wurtzite-structure AlN containing 12.5 at.% calcium and 12.5 at.% zirconium relative to total cations, zero stress, one Al36Ca6Zr6N48 special quasirandom structure (SQS) by LDA -> ε_11^S (static, ⊥ c) 10.06, static dielectric constant parallel to c at constant strain, ε_∥^S 13.00
w-AlN:La with La at 16.7% of cation sites, (0001) thin film under +2% biaxial strain, one quasirandom Al40La8N48 supercell by PBEsol (remark: not checked against measurements) -> ε_11^S (static, ⊥ c) 12.29, static dielectric constant parallel to c at constant strain, ε_∥^S 14.44
wurtzite-structure GaN containing 12.5 at.% zinc and 12.5 at.% zirconium relative to total cations, zero stress, one Ga36Zn6Zr6N48 special quasirandom structure (SQS) by PBEsol (remark: not checked against measurements) -> ε_11^S (static, ⊥ c) 11.53, static dielectric constant parallel to c at constant strain, ε_∥^S 15.54
wurtzite AlN with Ca on 8.33% of the cation sites and Ti on 8.33% of the cation sites, stress-free, one quasi-random Al40Ca4Ti4N48 cell by r2SCAN+rVV10 -> ε_11^S (static, ⊥ c) 9.00, static dielectric constant parallel to c at constant strain, ε_∥^S 11.31
wurtzite-structure GaN containing 8.33 at.% calcium and 8.33 at.% zirconium relative to total cations, zero stress, one Ga40Ca4Zr4N48 special quasirandom structure (SQS) by LDA (remark: not checked against measurements) -> ε_11^S (static, ⊥ c) 10.84, static dielectric constant parallel to c at constant strain, ε_∥^S 12.94
wurtzite-structure GaN containing 12.5 at.% lithium and 12.5 at.% niobium relative to total cations, zero stress, one Ga36Li6Nb6N48 special quasirandom structure (SQS) by r2SCAN (remark: not checked against measurements; the gap is narrow, which makes responses unsure) -> ε_11^S (static, ⊥ c) 12.28, static dielectric constant parallel to c at constant strain, ε_∥^S 29.07
w-GaN:B with B at 16.7% of cation sites, (0001) thin film under 0% biaxial strain, one quasirandom Ga40B8N48 supercell by LDA (remark: not checked against measurements) -> ε_11^S (static, ⊥ c) 9.99, static dielectric constant parallel to c at constant strain, ε_∥^S 13.45
wurtzite Al0.67Sc0.33N with B on 8.33% of the cation sites, (0001) film at -2% biaxial strain, one quasi-random Al28Sc16B4N48 cell by PBEsol (remark: not checked against measurements) -> ε_11^S (static, ⊥ c) 10.66, static dielectric constant parallel to c at constant strain, ε_∥^S 15.80
wurtzite-structure AlN containing 16.7 at.% calcium and 16.7 at.% titanium relative to total cations, (0001) thin film under -3% biaxial strain, one quasirandom Al32Ca8Ti8N48 supercell by r2SCAN (remark: not checked against measurements) -> ε_11^S (static, ⊥ c) 9.88, static dielectric constant parallel to c at constant strain, ε_∥^S 12.06
wurtzite-structure AlN containing 8.33 at.% calcium and 8.33 at.% silicon relative to total cations, (0001) thin film under 0% biaxial strain, one quasirandom Al40Ca4Si4N48 supercell by LDA (remark: not checked against measurements) -> ε_11^S (static, ⊥ c) 8.71, static dielectric constant parallel to c at constant strain, ε_∥^S 10.41
w-AlN:In with In at 16.7% of cation sites, (0001) thin film under +3% biaxial strain, one quasirandom Al40In8N48 supercell by r2SCAN (remark: not checked against measurements) -> ε_11^S (static, ⊥ c) 9.12, static dielectric constant parallel to c at constant strain, ε_∥^S 10.47
wurtzite AlN with Li on 8.33% of the cation sites and Hf on 16.7% of the cation sites, stress-free, one quasi-random Al36Hf8Li4N48 cell by r2SCAN -> ε_11^S (static, ⊥ c) 9.15, static dielectric constant parallel to c at constant strain, ε_∥^S 11.67